Computed values

rock-salt MgO, substitutional copper impurity at the magnesium site, 1×10²⁰ cm⁻³ of defects in the -1 charge state, neglecting phonon-carrier scattering by HSE06 (partly with r2SCAN force constants) + T-matrix and Boltzmann transport (remark: the same calculation in r2SCAN missed its lab check on dopants that give free carriers; the defect's scattering is probably a little low) -> lattice thermal conductivity κ$_{L}$ at 300 K for a boundary mean free path of 20 nm 17.7 W/(m K), lattice thermal conductivity κ$_{L}$ at 300 K for a boundary mean free path of 100 nm 27.8 W/(m K), lattice thermal conductivity κ$_{L}$ at 300 K for a boundary mean free path of 1000 nm 36.5 W/(m K)
InMe3 adsorbed on bare bixbyite Y2O3(111), coverage 0.52 per nm², intact by rev-vdW-DF2//r2SCAN+rVV10 (remark: not checked against measurements) -> binding energy to the surface (negative if bound) -1.74 eV
the gas-phase reaction Sb(NEt2)3 + NH3 → Sb(NH2)(NEt2)2 + HNEt2 by PBE0-D3(BJ) -> imaginary frequency of the transition state (absolute value) 1028 cm^-1, d$_{TS}$(N-H), breaking bond 1.383 Å, d$_{TS}$(Sb-N), breaking bond 2.225 Å, forming N-H bond length in the transition state 1.205 Å, forming Sb-N bond length in the transition state 2.457 Å
surface reaction CH$_{3}$CCCCH$_{2}$_ads → CH$_{2}$CCCCH$_{2}$_ads + H_ads on CoSi$_{2}$(110), Co/Si termination by rev-vdW-DF2 (remark: not checked against measurements) -> reaction energy E$_{rxn}$, non-interacting separate adsorbates 0.37 eV
Ru_Ti defect at a depth of 4.6 Å in Si/Ti-terminated C54-TiSi$_{2}$(131), lattice parameters a < b < c by r2SCAN+rVV10 on rescaled rev-vdW-DF2 geometries (remark: the same calculation in rev-vdW-DF2 missed its lab check on pure metals) -> substitution energy of Ru for Ti relative to bulk Ru and bulk Ti 0.31 eV
α-Al2O3 in R-3c, vacancy of O, charge +1, spin 1/2, about C2 symmetry, nucleus: O with 4 Al at 1.84 to 2.01 Å, 1.95 Å from the atom with the most spin, mean of 2 alike by r2SCAN on HSE06 geometries -> e²qQ/h for ¹⁷O 2.85 MHz, Voronoi spin population of the atom 0.030 electrons
BaTiO$_{3}$(001) thin-film capacitor (polar tetragonal P4mm phase) with Co-terminated CoAl(001) electrodes at zero bias (short circuit), monodomain ferroelectric of 17 cation planes with TiO$_{2}$ terminations, CsCl-type CoAl epitaxially strained to it, atomically sharp interfaces, planes counted from the interface with negative bound polarization charge by r2SCAN+rVV10 (remark: not checked against measurements) -> mean cation Bader charge q$_{Bader}$ in cation plane 1 2.14 e, mean cation Bader charge q$_{Bader}$ in cation plane 2 1.57 e, mean cation Bader charge q$_{Bader}$ in cation plane 3 2.30 e, mean cation Bader charge q$_{Bader}$ in cation plane 4 1.56 e, mean cation Bader charge q$_{Bader}$ in cation plane 5 2.30 e, mean cation Bader charge q$_{Bader}$ in cation plane 6 1.56 e
the gas-phase oxidative addition Rh(acac)(cod) + HCl → RhH(acac)(cod)Cl, acac: acetylacetonate, cod: 1,5-cyclooctadiene by transition-state theory with Eckart tunneling on PW6B95-D3(BJ)//ωB97X-D3(BJ) (remark: the same calculation in ωB97M-V missed its lab check on rates; may be far slower at low pressure) -> common logarithm of the high-pressure limiting rate coefficient in cm³ molecule⁻¹ s⁻¹ at 100 °C -22.2, common logarithm of the high-pressure limiting rate coefficient in cm³ molecule⁻¹ s⁻¹ at 200 °C -20.3, common logarithm of the high-pressure limiting rate coefficient in cm³ molecule⁻¹ s⁻¹ at 300 °C -19.1, common logarithm of the high-pressure limiting rate coefficient in cm³ molecule⁻¹ s⁻¹ at 400 °C -18.2
amorphous In-Ga-Zn-O (In:Ga:Zn = 4:1:1), Ga atom (bonded to 4 O at 1.81 to 1.90 Å), pristine, quenched model 3 by r2SCAN (remark: such values missed their lab check; a learned potential made the glass) -> ⁷¹Ga quadrupolar coupling constant C_Q -16.0 MHz, quadrupole asymmetry parameter η 0.45
the reaction CH3N(CH)CH3* → CH3N(C)CH3* + H* on Ru(0001) by RPBE//rev-vdW-DF2 (remark: not checked against measurements) -> reaction energy E$_{rxn}$, non-interacting separate adsorbates -0.70 eV
bare copper(111), reaction C5H9O2* + H2O → tBuCOOH + OH* at a full inhibitor layer of pivalic acid (bound by tBuCOOH → C5H9O2* + ½ H2; 3.4 per nm²), in-plane cell area 1.48 nm², pressure of the gas 10 Pa by transition-state theory on optB88-vdW//r2SCAN+rVV10 (remark: r2SCAN+rVV10 missed its lab check on layers' densities and losses; a higher saddle may lie on the way) -> log10(r$_{net}$ / s⁻¹) per site at 150 °C, competing reactions neglected -2.6, log10(r$_{net}$ / s⁻¹) per site at 250 °C, competing reactions neglected -0.9, log10(r$_{net}$ / s⁻¹) per site at 350 °C, competing reactions neglected 0.3, log10(r$_{net}$ / s⁻¹) per site at 450 °C, competing reactions neglected 1.1
otherwise H-covered Si(110), band of the bend of SiH bonded to two Cl and Ge (the higher in wavenumber of 2 such; one mode per cell) at the reacting site after the step SiH2Cl2(g) → SiHCl2* + H* (at two bonded surface atoms (bare Ge and bare Ge)), 1.3 nm² cell by r2SCAN+rVV10 (remark: the product may have lower forms) -> harmonic frequency ω 795 cm^-1, ν̃_harm with H replaced by ²H 586 cm^-1
triclinic VCl$_{5}$ in P$\bar{1}$ by rev-vdW-DF2 (remark: not checked against measurements; has imaginary modes) -> Δ$_{f}$H at T = 298 K, harmonic, referenced to V(s) + Cl$_{2}$(g) at p(Cl$_{2}$) = 1 bar -1.154 eV atom⁻¹
gas-phase reaction Zr(NMe2)4(NCMe) → Zr(NMe2)4 + MeCN, NCMe: acetonitrile by ωB97M(2)//PBE0-D3(BJ) (remark: not checked against measurements) -> BDE_298 28.8 kJ mol⁻¹
loss of one H atom from adsorbed CH$_{3}$CH$_{2}$OH to the Rh(111) surface, leaving CH$_{2}$CH$_{2}$OH* and H*, at a CO precoverage of 9.9 per nm², simulation cell of 1.01 nm² in the surface plane by rev-vdW-DF2 (remark: this method missed its lab check on clean surfaces' barriers; any barrier to entering the layer is left out) -> transition-state energy referenced to the vapor-phase reactant 0.15 eV
Si3Ge (P-4m2) with Sn on 6.25% of the Ge sites (7.5×10²⁰ cm⁻³), ordered alloy, periodic array of neutral dopants, at the undoped r2SCAN lattice, no spin-orbit coupling by r2SCAN (remark: not checked against measurements) -> zone-folding-corrected conduction-band group velocity relative to the undoped band's, at the Fermi level that one electron per dopant would give 1, unfolded CB spectral weight at E$_{F}$ assuming 1 e⁻ per dopant 99 %, Sn-derived fraction of the conduction band (CB) at the nominal Fermi level for one electron per impurity 1.8 %, pre-doping CB weight on the replaced atom at E$_{F}$ for 1 e⁻ per dopant 1.7 %
Ti in place of one Nb atom 0.7 Å below the Si-terminated NbSi2(10-12) surface by r2SCAN+rVV10 on rescaled rev-vdW-DF2 geometries (remark: the same calculation in rev-vdW-DF2 missed its lab check on pure metals) -> substitution energy of Ti for Nb relative to bulk Ti and bulk Nb -0.01 eV, ΔE$_{seg}$ (this site minus the equivalent site at 4.1 Å depth) -0.12 eV
cubic InSb in F$\bar{4}$3m, As_In at the (111) intrinsic stacking fault, in the q = 0 charge state by PBEsol on rescaled r2SCAN geometries (VASP) (remark: not checked against measurements; the reference site may not be converged) -> segregation energy at the site closest to the fault plane (negative = bound) -0.040 eV
amorphous In-Ga-Zn-O (In:Ga:Zn = 5:1:3), O atom (bonded to 1 In and 3 Zn at 1.94 to 2.23 Å), pristine, quenched model 2 by r2SCAN (remark: such values missed their lab check; a learned potential made the glass) -> ¹⁷O QCC (C_Q) 3.47 MHz, quadrupole asymmetry parameter η 0.53
H$_{2}$O adsorbed on fluorinated rutile TiO$_{2}$(110) with 5.2 terminal and 5.2 bridging F per nm², non-dissociative adsorption, θ = 0.87 nm⁻² by ωB97M-V//r2SCAN+rVV10 (remark: not checked against measurements; depends on the slab's thickness; the surface is metastable, as it has a lower form) -> binding energy to the surface (negative if bound) -0.48 eV
amorphous HfO$_{2}$ film surface with an areal OH density of 6.7/nm², methoxytrimethylsilane adsorbed, lateral cell area: 1.19 nm² by transition-state theory on ωB97M-V//r2SCAN+rVV10 (remark: not checked against measurements; one patch of a glass that a learned potential made) -> Arrhenius activation energy of molecular desorption at 250 °C 1.30 eV, common logarithm of k$_{des}$ in s⁻¹ for the molecularly adsorbed species leaving intact at 150 °C 3.3, common logarithm of k$_{des}$ in s⁻¹ for the molecularly adsorbed species leaving intact at 250 °C 6.3, common logarithm of k$_{des}$ in s⁻¹ for the molecularly adsorbed species leaving intact at 350 °C 8.3, common logarithm of k$_{des}$ in s⁻¹ for the molecularly adsorbed species leaving intact at 450 °C 9.7
the reaction CH3CH2CH2* → CH3CH2CH* + H* on Mo(110) by rev-vdW-DF2 (remark: not checked against measurements) -> reaction energy E$_{rxn}$, non-interacting separate adsorbates -0.33 eV
a-InGaO (In:Ga = 2:1), In atom (bonded to 6 O at 2.08 to 2.30 Å), pristine, quenched model 2 by HSE06 on r2SCAN geometries (remark: such values missed their lab check, which had only other elements; a learned potential made the glass; the sign means little, as η is near 1) -> ¹¹⁵In quadrupolar coupling constant C_Q -166 MHz
dissociative electron capture by gaseous C$_{2}$H$_{5}$I to give C$_{2}$H$_{5}$ + I⁻, parent molecule: iodoethane by ωB97M-V//ωB97X-D3(BJ) (remark: not checked against measurements) -> thermodynamic energy threshold E$_{thr}$ at 0 K -0.64 eV